DFT results

Calculations on Pt3Ge (010) in C2/m, no. 12 (3.9-Å-thick slab) with DFT (PBEsol) yield a density of states within about 0.2 eV of the Fermi energy of 0.784 states/eV per atom.

Calculations on CsMn2P2 (101) in I4/mmm, no. 139 (11.1-Å-thick slab) with DFT (LDA) yield a density of states within about 0.2 eV of the Fermi energy of 0.564 states/eV per atom, a spin polarization near E_F of -54.32 % and a maximum spin magnetic moment on a single atom of 3.399 Bohr magnetons.

Calculations on MnP-type PdSi (010) (8.6-Å-thick slab) with DFT (PBEsol) yield a density of states within about 0.2 eV of the Fermi energy of 0.410 states/eV per atom.

Calculations on Heusler MnNi2Sn (110) in Fm-3m, no. 225 (4.2-Å-thick slab) with DFT (r2SCAN) yield a density of states within about 0.2 eV of the Fermi energy of 0.696 states/eV per atom, a spin polarization near E_F of 0.19 % and a maximum spin magnetic moment on a single atom of 3.892 Bohr magnetons.

With DFT (PBE), we obtain for a film with its surfaces parallel to the (010) planes of TiSi (thickness ≈ 10 Å, Mo substituted for the outermost Ti) a density of states within about 0.2 eV of the Fermi energy of 0.885 states/eV per atom.

With rVV10, we obtain for a sheet of HfTaSe2Te2 in Pm (1 layer) a density of states within about 0.2 eV of the Fermi energy of 0.508 states/eV per atom.

With PW91, we obtain for Li4NiPdAs4 in C2/m, no. 12 a density of states within about 0.2 eV of the Fermi energy of 0.195 states/eV per atom.

Calculations on CoCu (11-20) in P-6m2, no. 187 (7.5-Å-thick slab) with DFT (PBEsol) yield a density of states within about 0.2 eV of the Fermi energy of 1.116 states/eV per atom, a spin polarization near E_F of -68.52 % and a maximum spin magnetic moment on a single atom of 1.834 Bohr magnetons.

With DFT (PBE), we obtain for CsFe2SiAs in I4mm, no. 107 a density of states within about 0.2 eV of the Fermi energy of 0.791 states/eV per atom, a spin polarization near E_F of -67.74 % and a maximum spin magnetic moment on a single atom of 1.428 Bohr magnetons.

Calculations on beta-Nb2N (11-20) in P-31m, no. 162 (10.5-Å-thick slab) with DFT (PBE) yield a density of states within about 0.2 eV of the Fermi energy of 0.640 states/eV per atom.

Calculations on HfZrTiN3 in Imm2, no. 44 with DFT (PBEsol) yield a density of states within about 0.2 eV of the Fermi energy of 0.375 states/eV per atom.

With DFT (LDA), we obtain for MnS2 (001) in Pa-3, no. 205 (5.5-Å-thick slab) (remark: doubtful) a density of states within about 0.2 eV of the Fermi energy of 0.270 states/eV per atom and a spin polarization near E_F of -88.94 %.

With DFT (LDA), we obtain for C54 TiSi2 (001) (4.3-Å-thick slab) a density of states within about 0.2 eV of the Fermi energy of 0.795 states/eV per atom.

With DFT (PBE), we obtain for HfTiGe2Si2 in F222, no. 22 a density of states within about 0.2 eV of the Fermi energy of 0.350 states/eV per atom.

With DFT (PBE), we obtain for NiAl (10-10) in R-3m, no. 166 (8.7-Å-thick slab) a density of states within about 0.2 eV of the Fermi energy of 0.590 states/eV per atom.

Calculations on TiVGe4 in F222 with DFT (PBEsol) yield a density of states within about 0.2 eV of the Fermi energy of 0.444 states/eV per atom.